r2SCAN run on V2N (P-31m), interstitial Os finished: QTAIM atomic charge q(Os) = -1.74 e, atomic magnetic moment of osmium = 0 μB, relaxation volume = 19.6 Å^3, minimum Os-V distance = 2.17 Å
r2SCAN on HSE06 geometries run on HfSiO4 (I41/amd), Al on Si's site next to interstitial H, charge -1, spin 1/2, about C1 symmetry, nucleus: O with 1 Al at 1.74 Å and 2 Hf at 2.04 to 2.15 Å, 2.13 Å from the atom with the most spin (remark: this charge is never the stable one; in a test radical the isotropic part was over 25% off the all-electron value) finished: ¹⁷O Fermi contact term = -41.5 MHz, uniaxial hyperfine constant b of the oxygen-17 nucleus (A∥ = a + 2b) = -9.76 MHz
optB88-vdW//rev-vdW-DF2 run on reaction Ru(Me-amd)2(CO)2* → Ru(Me-amd)(CO)2* + Me-amd* on Ru(10-15) precovered with 1.8 Me-amd per nm², 1.69 nm² cell, Me-amd: N,N'-dimethylacetamidinate (remark: the same calculation in rev-vdW-DF2 missed its lab check on clean surfaces' barriers; the barrier may be far too high, as the path may not begin at the reactant's lowest pose) finished: barrier height from the adsorbed reactant to the transition state = 0.38 eV, transition-state level on the energy profile, with the gas-phase reactant as zero = -3.71 eV
HSE06 run on w-aluminum nitride, point defect Ni_Al, -2 charge state with 1 unpaired e⁻ (remark: rough, as an atom is too loosely held to be harmonic) finished: spring constant for stretching between nickel and the closest nitrogen atom = 5.6 eV/Å², Ni–N stretching force constant for the 2nd to 3rd nearest N atoms = 2.8 eV/Å², k_stretch(Ni–N) for the 4th nearest N = 2.7 eV/Å²
PBEsol run on hydroxylated monoclinic HfO2(-111), with 2.3 terminal OH and 2.3 bridging OH per nm², band of the bend of OH bonded to two Hf (the 2nd highest in wavenumber of 5 such; one mode per cell) at the reacting site before the step O-H* + RuCp2 → O-Ru(C5H5)* + CpH, 1.3 nm² cell (remark: not checked against measurements; rough, from few k-points) finished: integrated IR absorption intensity per cell, summed over both in-plane polarisations = 140 km/mol
HSE06 run on Ta_Mo in freestanding 1L MoS2 (2H phase, biaxial strain ε = −2%) (remark: such sites, shapes and spins missed their lab check) finished: shortest Ta–S interatomic distance at charge +1 = 2.41 Å, Bader (QTAIM) charge of the Ta atom, q = +1 = 1.88 e, net spin magnetic moment (q = 0) = 1 μB, shortest Ta–S interatomic distance at charge 0 = 2.40 Å, Bader (QTAIM) charge of the Ta atom, q = 0 = 1.86 e, net spin magnetic moment (q = -1) = 0.0 μB
HSEsol run on rutile tin dioxide (P42/mnm), (H_i + Zn_Sn) complex, minimum-energy configuration at every charge state (remark: not checked against measurements) finished: lowest principal elastic dipole moment at charge -1 and E_F = E_v (positive sign: defect expands the lattice) = 0.0 eV, intermediate principal value of the force dipole tensor (elastic dipole, positive for dilation of the crystal) in the -1 charge state, E_F at the valence band top = 3.6 eV, P_1 in the -1 charge state for E_F = E_v (elastic dipole principal values ordered P_1 ≥ P_2 ≥ P_3, positive for dilatation of the crystal) = 5.9 eV
r2SCAN run on a-In-Ga-O (cation ratio In:Ga = 1:5), Ga atom (bonded to 5 O; 3.71 Å from the defect) at an O vacancy holding one H (charge +1; as H on metal; the missing O was bonded to 3 Ga; nearest metals Ga at 2.0 Å, Ga at 2.1 Å, Ga at 2.2 Å, In at 3.5 Å and In at 3.7 Å) (remark: such values missed their lab check; a learned potential made the glass) finished: ⁷¹Ga QCC (C_Q) = 13.2 MHz, asymmetry parameter of the nuclear quadrupole interaction = 0.64
harmonic transition-state theory on RPBE//rev-vdW-DF2 run on reaction Cu(iPr-amd)* → Cu* + iPr-amd* on Al-terminated θ-CuAl2(001) precovered with 16.4 H per nm², 1.83 nm² cell, iPr-amd: N,N'-diisopropylacetamidinate (remark: the surface itself rearranges; the layer rearranges into a higher form than its reference, and a lower one may exist; may include a further rebuilding of the surface; the barrier may be far too high, as the top wasn't joined to the reactant; any barrier to entering the layer is left out; no saddle, as the path falls straight to the products; may be too fast, as any rise to the separated fragments isn't counted) finished: log10 of the reactive sticking probability at 300 °C, assuming no blocking by the layer = -5.7
PBEsol run on α-cristobalite SiO2(101) with 4.9 single silanols per nm², band of the Hf-O stretch of O bonded to C and Hf (mixed with the Hf-C stretch of CH3 bonded to Hf; one mode per cell) at the reacting site after the step O-H* + Hf(MeCp)2Me(OMe) → O-Hf(MeCp)Me(OMe)* + MeCpH, 1.6 nm² cell (remark: the product may have lower forms) finished: average bond length for the stretching mode = 1.957 Å
RPBE on r2SCAN geometries run on molybdenum phosphide (P-6m2), Ga diffusing by the vacancy mechanism, substitutional on the P site, paired with V_P (remark: not checked against measurements) finished: solute–vacancy binding enthalpy at 0 K (positive when the pair is bound) = 0.00 eV
rev-vdW-DF2 run on Hf(CH3NCH2) adsorbed on Si-terminated HfSi(210) (axes b < c < a) (remark: this method missed its lab check) finished: formation energy (reference phases: Hf(s), CH4(g), NH3(g), H2(g)) = 1.83 eV
HSE06 on r2SCAN geometries run on a-Ga-Zn-O (cation ratio Ga:Zn = 1:1), O atom (bonded to 2 Ga and 1 Zn at 1.88 to 2.00 Å), defect-free quenched configuration #7 (remark: such values missed their lab check; a learned potential made the glass) finished: C_Q(¹⁷O) = 4.21 MHz
HSE06 ΔSCF on r2SCAN geometries run on wurtzite GaN (P63mc), Cd on Ga's site next to interstitial Be, charge +1, atom: N with 1 Be at 1.60 Å, 3 Ga at 1.98 Å and 1 Cd at 2.30 Å, 1.6 Å from the defect (remark: such values missed their lab check) finished: N 1s binding energy shift with respect to the pristine bulk = 0.64 eV
HSE06 on r2SCAN geometries run on a-In-Ga-O (cation ratio In:Ga = 1:2), O atom (bonded to 3 Ga; 2.74 Å from the defect) at an O vacancy holding one H (charge -1; as H on metal; the missing O was bonded to 1 In and 2 Ga; nearest metals Ga at 1.8 Å, In at 2.1 Å, Ga at 2.4 Å, In at 3.0 Å and Ga at 3.6 Å) (remark: such values missed their lab check; a learned potential made the glass; it may ionize in a larger cell; metals trap two of the electrons, and in HSE06 such forms are almost never as stable as charge +1) finished: C_Q(¹⁷O) = 4.88 MHz
r2SCAN run on am-Ga2O3, O atom (bonded to 3 Ga; 3.00 Å from the defect) at an O vacancy (charge 0; the missing O was bonded to 3 Ga; nearest metals Ga at 1.4 Å, Ga at 1.6 Å, Ga at 2.3 Å, Ga at 3.1 Å and Ga at 3.6 Å) (remark: not checked against measurements; a learned potential made the glass; with the core hole its sign may differ) finished: O 1s binding energy shift in the initial-state approximation, relative to the O mean in the pristine film = -0.23 eV, defect-induced initial-state shift in the O 1s binding energy of the same atom = -0.09 eV